Task: estimate the HSE result for the Au_Si defect in quartz (silicon(IV) oxide) [P3₂21, trigonal] (charge 0, spin 1/2, about C1 symmetry, nucleus: O with 1 Si at 1.65 Å and 1 Au at 1.89 Å, 3.69 Å from the atom with the most spin).
Answer: ¹⁷O A-tensor eigenvalue of smallest magnitude 40.2 MHz, intermediate-magnitude principal value of the ¹⁷O hyperfine tensor 44.6 MHz, largest-magnitude principal value of the ¹⁷O hyperfine tensor -119 MHz and A_iso^core(¹⁷O) 43.5 MHz

Task: estimate the HSE result for a vacancy of Ge next to a vacancy of O in rutile GeO2 [P42/mnm] (charge -1, spin 1/2, about Cs symmetry, nucleus: O with 3 Ge at 1.87 to 1.92 Å, 2.65 Å from the atom with the most spin, mean of 2 alike).
Answer: ¹⁷O A-tensor eigenvalue of smallest magnitude -0.14 MHz, intermediate-magnitude principal value of the ¹⁷O hyperfine tensor -0.40 MHz, largest-magnitude principal value of the ¹⁷O hyperfine tensor -11.3 MHz and A_iso^core(¹⁷O) 2.64 MHz

Q: What does HSE give for the Al_Hf defect in monoclinic hafnium(IV) oxide (charge 0, spin 1/2, about C1 symmetry, nucleus: O with 3 Hf at 2.04 to 2.17 Å, 2.74 Å from the atom with the most spin) (remark: a lower, rearranged state exists)?
A: The ¹⁷O A-tensor eigenvalue of smallest magnitude is -1.67 MHz, the intermediate-magnitude principal value of the ¹⁷O hyperfine tensor is -1.99 MHz, the largest-magnitude principal value of the ¹⁷O hyperfine tensor is -23.3 MHz and the A_iso^core(¹⁷O) is 5.88 MHz.

Q: What does HSE give for the Mg_Hf defect in ordered Hf₀.₅Zr₀.₅O₂ [Pc, monoclinic] (polar orthorhombic phase, Hf and Zr in alternate (001) planes, charge -1, spin 1/2, about C1 symmetry, nucleus: O with 1 Hf at 1.99 Å, 1 Zr at 2.08 Å and 1 Mg at 2.16 Å, 2.67 Å from the atom with the most spin)?
A: The ¹⁷O A-tensor eigenvalue of smallest magnitude is -0.02 MHz, the intermediate-magnitude principal value of the ¹⁷O hyperfine tensor is -0.23 MHz, the largest-magnitude principal value of the ¹⁷O hyperfine tensor is -19.2 MHz and the A_iso^core(¹⁷O) is 5.13 MHz.

Task: estimate the HSE result for the V_O defect in alpha-aluminum(III) oxide [R3̄c, rhombohedral] (charge +1, spin 1/2, about C2 symmetry, nucleus: O with 4 Al at 1.84 to 1.99 Å, 1.84 Å from the atom with the most spin, mean of 2 alike).
Answer: ¹⁷O A-tensor eigenvalue of smallest magnitude -7.58 MHz, intermediate-magnitude principal value of the ¹⁷O hyperfine tensor -7.61 MHz, largest-magnitude principal value of the ¹⁷O hyperfine tensor -14.1 MHz and A_iso^core(¹⁷O) 1.44 MHz

Q: What does HSE give for N on O's site in monoclinic ZrO2 [P21/c] (charge 0, spin 1/2, on the O site with 3 Zr at a mean 2.09 Å, about C1 symmetry, nucleus: O with 3 Zr at 2.04 to 2.17 Å, 2.79 Å from the atom with the most spin) (remark: this charge is never the stable one)?
A: The ¹⁷O A-tensor eigenvalue of smallest magnitude is -5.58 MHz, the intermediate-magnitude principal value of the ¹⁷O hyperfine tensor is -5.87 MHz, the largest-magnitude principal value of the ¹⁷O hyperfine tensor is -22.8 MHz and the A_iso^core(¹⁷O) is 4.61 MHz.

Q: What does HSE give for the V_Si defect in HfSiO₄ (hafnium(IV) silicate) [I4₁/amd, tetragonal] (charge +1, spin 3/2, about Cs symmetry, nucleus: O with 1 O at 1.31 Å and 2 Hf at 2.15 to 2.79 Å, 5.59 Å from the atom with the most spin) (remark: this charge is never the stable one; a lower, rearranged state exists; the state is in doubt; the ground state is unsure)?
A: The ¹⁷O A-tensor eigenvalue of smallest magnitude is 13.0 MHz, the intermediate-magnitude principal value of the ¹⁷O hyperfine tensor is 15.1 MHz, the largest-magnitude principal value of the ¹⁷O hyperfine tensor is -68.8 MHz and the A_iso^core(¹⁷O) is 22.9 MHz.

Q: What does HSE give for Al on Ga's site next to a vacancy of Zn in InGaZnO4 [P2/m] (Ga and Zn ordered in rows, charge -1, spin 1/2, about C1 symmetry, nucleus: O with 1 Ga at 1.90 Å and 1 Zn at 1.99 Å, with the most spin) (remark: this charge is never the stable one)?
A: The ¹⁷O A-tensor eigenvalue of smallest magnitude is 78.3 MHz, the intermediate-magnitude principal value of the ¹⁷O hyperfine tensor is 79.4 MHz, the largest-magnitude principal value of the ¹⁷O hyperfine tensor is -301 MHz and the A_iso^core(¹⁷O) is 109 MHz.

Q: What does HSE give for the Nᵢ defect in bixbyite diindium trioxide [Ia3̄, cubic] (charge +1, spin 1, about C1 symmetry, nucleus: O with 1 N at 1.25 Å and 2 In at 2.19 to 2.36 Å, part of the defect, 1.25 Å from the atom with the most spin)?
A: The ¹⁷O A-tensor eigenvalue of smallest magnitude is 29.1 MHz, the intermediate-magnitude principal value of the ¹⁷O hyperfine tensor is -50.7 MHz, the largest-magnitude principal value of the ¹⁷O hyperfine tensor is -64.8 MHz and the A_iso^core(¹⁷O) is 47.0 MHz.

Q: What does HSE give for a V_Ga-V_O pair in beta-gallium sesquioxide [C2/m, monoclinic] (charge 0, spin 1/2, on the Ga site with 4 O at a mean 1.84 Å and the O site with 3 Ga at a mean 1.91 Å, about Cs symmetry, nucleus: O with 2 Ga at 1.96 to 1.98 Å, with the most spin)?
A: The ¹⁷O A-tensor eigenvalue of smallest magnitude is 86.4 MHz, the intermediate-magnitude principal value of the ¹⁷O hyperfine tensor is 88.8 MHz, the largest-magnitude principal value of the ¹⁷O hyperfine tensor is -319 MHz and the A_iso^core(¹⁷O) is 116 MHz.

Q: What does HSE give for the O_N defect in Si₂N₂O (disilicon dinitride oxide) [Cmc2₁, orthorhombic] (charge -2, spin 1/2, about C1 symmetry, nucleus: O with 2 Si at 1.60 to 1.66 Å, 1.66 Å from the atom with the most spin) (remark: this charge is never the stable one)?
A: The ¹⁷O A-tensor eigenvalue of smallest magnitude is -24.3 MHz, the intermediate-magnitude principal value of the ¹⁷O hyperfine tensor is -24.6 MHz, the largest-magnitude principal value of the ¹⁷O hyperfine tensor is -36.9 MHz and the A_iso^core(¹⁷O) is 2.71 MHz.

Q: What does HSE give for an O_C-P_Si pair in 4H-carborundum (4H polytype, charge +2, spin 1/2, on the hexagonal site of C and the quasi-cubic site of Si, about Cs symmetry, nucleus: O with 3 Si at 1.84 Å, part of the defect, 2.62 Å from the atom with the most spin)?
A: The ¹⁷O A-tensor eigenvalue of smallest magnitude is -83.1 MHz, the intermediate-magnitude principal value of the ¹⁷O hyperfine tensor is -83.1 MHz, the largest-magnitude principal value of the ¹⁷O hyperfine tensor is -113 MHz and the A_iso^core(¹⁷O) is 6.78 MHz.

Q: What does HSE give for the Mg_Sn defect in tetragonal rutile tin(IV) oxide (charge -1, spin 1/2, about Cs symmetry, nucleus: O with 2 Sn at 2.01 to 2.02 Å and 1 Mg at 2.08 Å, 2.92 Å from the atom with the most spin, mean of 2 alike)?
A: The ¹⁷O A-tensor eigenvalue of smallest magnitude is -0.04 MHz, the intermediate-magnitude principal value of the ¹⁷O hyperfine tensor is -0.09 MHz, the largest-magnitude principal value of the ¹⁷O hyperfine tensor is -12.0 MHz and the A_iso^core(¹⁷O) is 3.14 MHz.

Task: estimate the HSE result for the P_O defect in periclase (magnesium monoxide) (charge +2, spin 1/2, about C2 symmetry, nucleus: O with 6 Mg at 2.08 to 2.14 Å, 3.22 Å from the atom with the most spin, mean of 2 alike) (remark: this charge is never the stable one).
Answer: ¹⁷O A-tensor eigenvalue of smallest magnitude -2.67 MHz, intermediate-magnitude principal value of the ¹⁷O hyperfine tensor -2.69 MHz, largest-magnitude principal value of the ¹⁷O hyperfine tensor -12.6 MHz and A_iso^core(¹⁷O) 2.56 MHz

Task: estimate the HSE result for N on O's site in cubic Y2O3 [Ia-3] (charge 0, spin 1/2, about C1 symmetry, nucleus: O with 4 Y at 2.25 to 2.34 Å, 2.95 Å from the atom with the most spin).
Answer: ¹⁷O A-tensor eigenvalue of smallest magnitude -0.30 MHz, intermediate-magnitude principal value of the ¹⁷O hyperfine tensor -0.41 MHz, largest-magnitude principal value of the ¹⁷O hyperfine tensor -9.23 MHz and A_iso^core(¹⁷O) 2.24 MHz